When AgAu4Sn intermetallic (C2/m) is calculated with DFT-r2SCAN, the 11 component of the elastic stiffness tensor in Voigt notation is 159 GPa, the 12 component of the elastic stiffness tensor in Voigt notation is 116 GPa, the 13 component of the elastic stiffness tensor in Voigt notation is 95.7 GPa, the 22 component of the elastic stiffness tensor in Voigt notation is 149 GPa, the 23 component of the elastic stiffness tensor in Voigt notation is 102 GPa and the 33 component of the elastic stiffness tensor in Voigt notation is 156 GPa. We ran DFT-r2SCAN on O4SiZn2 (I-42m) and found that its 11 component of the elastic stiffness tensor in Voigt notation is 146 GPa, its 12 component of the elastic stiffness tensor in Voigt notation is 92.4 GPa, its 13 component of the elastic stiffness tensor in Voigt notation is 102 GPa, its 33 component of the elastic stiffness tensor in Voigt notation is 135 GPa, its 44 component of the elastic stiffness tensor in Voigt notation is 56.2 GPa and its 66 component of the elastic stiffness tensor in Voigt notation is 47.6 GPa. When FeSSe (Pmn21) is calculated with DFT-r2SCAN, the 44 component of the elastic stiffness tensor in Voigt notation is 129 GPa, the 55 component of the elastic stiffness tensor in Voigt notation is 127 GPa and the 66 component of the elastic stiffness tensor in Voigt notation is 90.3 GPa. When Sc2TiCu intermetallic (P4/mmm) is calculated with DFT-r2SCAN, the 11 component of the elastic stiffness tensor in Voigt notation is 122 GPa, the 12 component of the elastic stiffness tensor in Voigt notation is 36.2 GPa, the 13 component of the elastic stiffness tensor in Voigt notation is 69.3 GPa, the 33 component of the elastic stiffness tensor in Voigt notation is 91.1 GPa, the 44 component of the elastic stiffness tensor in Voigt notation is 45.1 GPa and the 66 component of the elastic stiffness tensor in Voigt notation is 34.9 GPa. When Ca2GaSi (P21/m) is calculated with DFT-r2SCAN, the 11 component of the elastic stiffness tensor in Voigt notation is 92.0 GPa, the 12 component of the elastic stiffness tensor in Voigt notation is 22.5 GPa, the 13 component of the elastic stiffness tensor in Voigt notation is 27.3 GPa, the 22 component of the elastic stiffness tensor in Voigt notation is 120 GPa, the 23 component of the elastic stiffness tensor in Voigt notation is 22.0 GPa and the 33 component of the elastic stiffness tensor in Voigt notation is 87.7 GPa. When Sc2IrPd intermetallic (P4/mmm) is calculated with DFT-r2SCAN, the 11 component of the elastic stiffness tensor in Voigt notation is 241 GPa, the 12 component of the elastic stiffness tensor in Voigt notation is 104 GPa, the 13 component of the elastic stiffness tensor in Voigt notation is 106 GPa, the 33 component of the elastic stiffness tensor in Voigt notation is 234 GPa, the 44 component of the elastic stiffness tensor in Voigt notation is 59.3 GPa and the 66 component of the elastic stiffness tensor in Voigt notation is 28.8 GPa. We ran DFT-r2SCAN on Ti4Pd3Cu4 intermetallic (Immm) and found that its 44 component of the elastic stiffness tensor in Voigt notation is 90.1 GPa, its 55 component of the elastic stiffness tensor in Voigt notation is 50.8 GPa and its 66 component of the elastic stiffness tensor in Voigt notation is 99.5 GPa. We ran DFT-r2SCAN on CuPSe3Tl (P21/c) and found that its 44 component of the elastic stiffness tensor in Voigt notation is 19.9 GPa, its 55 component of the elastic stiffness tensor in Voigt notation is 14.9 GPa, its 66 component of the elastic stiffness tensor in Voigt notation is 21.2 GPa, its 15 component of the elastic stiffness tensor in Voigt notation is -4.1 GPa, its 25 component of the elastic stiffness tensor in Voigt notation is -5.2 GPa and its 35 component of the elastic stiffness tensor in Voigt notation is -6.3 GPa. We ran DFT-r2SCAN on ScPd5Sb (scandium palladium antimonide) (P4/mmm) and found that its 11 component of the elastic stiffness tensor in Voigt notation is 201 GPa, its 12 component of the elastic stiffness tensor in Voigt notation is 110 GPa, its 13 component of the elastic stiffness tensor in Voigt notation is 129 GPa, its 33 component of the elastic stiffness tensor in Voigt notation is 196 GPa, its 44 component of the elastic stiffness tensor in Voigt notation is 77.0 GPa and its 66 component of the elastic stiffness tensor in Voigt notation is 61.1 GPa. When PdZn3 intermetallic (I4/mmm) is calculated with DFT-r2SCAN, the 11 component of the elastic stiffness tensor in Voigt notation is 154 GPa, the 12 component of the elastic stiffness tensor in Voigt notation is 124 GPa, the 13 component of the elastic stiffness tensor in Voigt notation is 120 GPa, the 33 component of the elastic stiffness tensor in Voigt notation is 154 GPa, the 44 component of the elastic stiffness tensor in Voigt notation is 67.4 GPa and the 66 component of the elastic stiffness tensor in Voigt notation is 72.4 GPa. When BGeLa2Pt6 (I4mm) is calculated with DFT-r2SCAN, the 11 component of the elastic stiffness tensor in Voigt notation is 209 GPa, the 12 component of the elastic stiffness tensor in Voigt notation is 116 GPa, the 13 component of the elastic stiffness tensor in Voigt notation is 125 GPa, the 33 component of the elastic stiffness tensor in Voigt notation is 234 GPa, the 44 component of the elastic stiffness tensor in Voigt notation is 54.3 GPa and the 66 component of the elastic stiffness tensor in Voigt notation is 49.9 GPa. When Sr3CoRhO6 (strontium cobalt rhodium oxide) (C2/c) is calculated with r2SCAN+U, the 44 component of the elastic stiffness tensor in Voigt notation is 55.9 GPa, the 55 component of the elastic stiffness tensor in Voigt notation is 70.9 GPa, the 66 component of the elastic stiffness tensor in Voigt notation is 36.5 GPa, the 15 component of the elastic stiffness tensor in Voigt notation is 4.7 GPa, the 25 component of the elastic stiffness tensor in Voigt notation is -11.4 GPa and the 35 component of the elastic stiffness tensor in Voigt notation is -0.7 GPa. When Cs3LaY2S6 (cesium lanthanum yttrium sulfide) (C2/m) is calculated with r2SCAN+rVV10, the 46 component of the elastic stiffness tensor in Voigt notation is 9.9 GPa. We ran DFT-r2SCAN on Ti4Mn intermetallic (I4/m) and found that its 11 component of the elastic stiffness tensor in Voigt notation is 187 GPa, its 12 component of the elastic stiffness tensor in Voigt notation is 111 GPa, its 13 component of the elastic stiffness tensor in Voigt notation is 79.2 GPa, its 33 component of the elastic stiffness tensor in Voigt notation is 271 GPa, its 44 component of the elastic stiffness tensor in Voigt notation is 42.1 GPa and its 66 component of the elastic stiffness tensor in Voigt notation is 56.1 GPa. When Nb4AuAl intermetallic (Cmmm) is calculated with DFT-r2SCAN, the 44 component of the elastic stiffness tensor in Voigt notation is 66.0 GPa, the 55 component of the elastic stiffness tensor in Voigt notation is 58.4 GPa and the 66 component of the elastic stiffness tensor in Voigt notation is 73.9 GPa. We ran r2SCAN+rVV10 on BaAgBiS3 (barium silver bismuth sulfide) (P21/m) and found that its 46 component of the elastic stiffness tensor in Voigt notation is -1.5 GPa. When Mg4CuGa intermetallic (I422) is calculated with DFT-r2SCAN, the 11 component of the elastic stiffness tensor in Voigt notation is 70.4 GPa, the 12 component of the elastic stiffness tensor in Voigt notation is 58.6 GPa, the 13 component of the elastic stiffness tensor in Voigt notation is 41.2 GPa, the 33 component of the elastic stiffness tensor in Voigt notation is 88.5 GPa, the 44 component of the elastic stiffness tensor in Voigt notation is 34.1 GPa and the 66 component of the elastic stiffness tensor in Voigt notation is 26.4 GPa. We ran DFT-r2SCAN on Ag3F8Si (C222) (remark: elastically unstable) and found that its 44 component of the elastic stiffness tensor in Voigt notation is 1.9 GPa, its 55 component of the elastic stiffness tensor in Voigt notation is 7.3 GPa and its 66 component of the elastic stiffness tensor in Voigt notation is -3.0 GPa. We ran r2SCAN+rVV10 on C6H7NO3 (P21/m) and found that its 46 component of the elastic stiffness tensor in Voigt notation is 1.5 GPa. We ran DFT-r2SCAN on YHf4Rh5 (P4/mmm) and found that its 11 component of the elastic stiffness tensor in Voigt notation is 185 GPa, its 12 component of the elastic stiffness tensor in Voigt notation is 165 GPa, its 13 component of the elastic stiffness tensor in Voigt notation is 113 GPa, its 33 component of the elastic stiffness tensor in Voigt notation is 277 GPa, its 44 component of the elastic stiffness tensor in Voigt notation is 40.8 GPa and its 66 component of the elastic stiffness tensor in Voigt notation is 55.6 GPa. When β-LaS2 is calculated with DFT-r2SCAN, the 44 component of the elastic stiffness tensor in Voigt notation is 33.9 GPa, the 55 component of the elastic stiffness tensor in Voigt notation is 48.1 GPa and the 66 component of the elastic stiffness tensor in Voigt notation is 35.1 GPa. When Ag2CdS2Se2Sn (C2) is calculated with r2SCAN+rVV10, the 46 component of the elastic stiffness tensor in Voigt notation is -1.8 GPa. We ran r2SCAN+U on CoCuO8S2 (P21/c) and found that its 11 component of the elastic stiffness tensor in Voigt notation is 106 GPa, its 12 component of the elastic stiffness tensor in Voigt notation is 69.0 GPa, its 13 component of the elastic stiffness tensor in Voigt notation is 37.6 GPa, its 22 component of the elastic stiffness tensor in Voigt notation is 171 GPa, its 23 component of the elastic stiffness tensor in Voigt notation is 58.0 GPa and its 33 component of the elastic stiffness tensor in Voigt notation is 107 GPa. When FeBr2 (C2/m) is calculated with r2SCAN+U+rVV10 (remark: elastically unstable), the 11 component of the elastic stiffness tensor in Voigt notation is 67.6 GPa, the 12 component of the elastic stiffness tensor in Voigt notation is 19.9 GPa, the 13 component of the elastic stiffness tensor in Voigt notation is 9.4 GPa, the 22 component of the elastic stiffness tensor in Voigt notation is 73.4 GPa, the 23 component of the elastic stiffness tensor in Voigt notation is 9.2 GPa and the 33 component of the elastic stiffness tensor in Voigt notation is 26.7 GPa. We ran DFT-r2SCAN on Y2Rh2Sn3 (C2/m) and found that its 11 component of the elastic stiffness tensor in Voigt notation is 163 GPa, its 12 component of the elastic stiffness tensor in Voigt notation is 77.7 GPa, its 13 component of the elastic stiffness tensor in Voigt notation is 66.2 GPa, its 22 component of the elastic stiffness tensor in Voigt notation is 169 GPa, its 23 component of the elastic stiffness tensor in Voigt notation is 98.9 GPa and its 33 component of the elastic stiffness tensor in Voigt notation is 161 GPa. We ran DFT-r2SCAN on MgAu2Bi intermetallic (P4/mmm) and found that its 11 component of the elastic stiffness tensor in Voigt notation is 99.1 GPa, its 12 component of the elastic stiffness tensor in Voigt notation is 74.3 GPa, its 13 component of the elastic stiffness tensor in Voigt notation is 76.3 GPa, its 33 component of the elastic stiffness tensor in Voigt notation is 102 GPa, its 44 component of the elastic stiffness tensor in Voigt notation is 25.2 GPa and its 66 component of the elastic stiffness tensor in Voigt notation is 22.7 GPa. When Y5Ga2B8 (yttrium gallium boride) (P4/mbm) is calculated with DFT-r2SCAN, the 11 component of the elastic stiffness tensor in Voigt notation is 244 GPa, the 12 component of the elastic stiffness tensor in Voigt notation is 105 GPa, the 13 component of the elastic stiffness tensor in Voigt notation is 51.6 GPa, the 33 component of the elastic stiffness tensor in Voigt notation is 192 GPa, the 44 component of the elastic stiffness tensor in Voigt notation is 86.7 GPa and the 66 component of the elastic stiffness tensor in Voigt notation is 96.6 GPa. When RbC2N2I3 (Pmmn) is calculated with r2SCAN+rVV10, the 11 component of the elastic stiffness tensor in Voigt notation is 16.7 GPa, the 12 component of the elastic stiffness tensor in Voigt notation is 3.8 GPa, the 13 component of the elastic stiffness tensor in Voigt notation is 4.3 GPa, the 22 component of the elastic stiffness tensor in Voigt notation is 32.7 GPa, the 23 component of the elastic stiffness tensor in Voigt notation is 11.9 GPa and the 33 component of the elastic stiffness tensor in Voigt notation is 18.9 GPa. We ran DFT-r2SCAN on CrFe4Al3 intermetallic (P4/mmm) and found that its 11 component of the elastic stiffness tensor in Voigt notation is 182 GPa, its 12 component of the elastic stiffness tensor in Voigt notation is 125 GPa, its 13 component of the elastic stiffness tensor in Voigt notation is 105 GPa, its 33 component of the elastic stiffness tensor in Voigt notation is 225 GPa, its 44 component of the elastic stiffness tensor in Voigt notation is 128 GPa and its 66 component of the elastic stiffness tensor in Voigt notation is 110 GPa. We ran DFT-r2SCAN on Yb2WO6 (ytterbium tungsten oxide) (P2/c) and found that its 44 component of the elastic stiffness tensor in Voigt notation is 85.3 GPa, its 55 component of the elastic stiffness tensor in Voigt notation is 95.9 GPa, its 66 component of the elastic stiffness tensor in Voigt notation is 61.4 GPa, its 15 component of the elastic stiffness tensor in Voigt notation is -9.1 GPa, its 25 component of the elastic stiffness tensor in Voigt notation is -7.6 GPa and its 35 component of the elastic stiffness tensor in Voigt notation is -26.2 GPa. When RbAgSe (P63/mmc) is calculated with r2SCAN+rVV10, the 11 component of the elastic stiffness tensor in Voigt notation is 82.0 GPa, the 12 component of the elastic stiffness tensor in Voigt notation is 37.1 GPa, the 13 component of the elastic stiffness tensor in Voigt notation is 16.0 GPa, the 33 component of the elastic stiffness tensor in Voigt notation is 35.5 GPa and the 44 component of the elastic stiffness tensor in Voigt notation is 16.6 GPa. We ran r2SCAN+rVV10 on Ba2BiAs (barium bismuth arsenide) (Cmcm) and found that its 11 component of the elastic stiffness tensor in Voigt notation is 62.1 GPa, its 12 component of the elastic stiffness tensor in Voigt notation is 19.1 GPa, its 13 component of the elastic stiffness tensor in Voigt notation is 21.2 GPa, its 22 component of the elastic stiffness tensor in Voigt notation is 49.0 GPa, its 23 component of the elastic stiffness tensor in Voigt notation is 17.9 GPa and its 33 component of the elastic stiffness tensor in Voigt notation is 65.5 GPa.